Computed values

| crystal | space group | functional | electron-phonon resistivity at 300 K [μΩ-cm] |
|---|---|---|---|
| Sc2ZrRu3Si3 | Amm2 | r2SCAN | 55 |
| D022 Ni3V | - | PBEsol | 14 |
| tetragonal Pt6MoMg | P4/mmm, No. 123 | r2SCAN | 30 |
| Pt2Al | I4/mmm | PBEsol | 5 |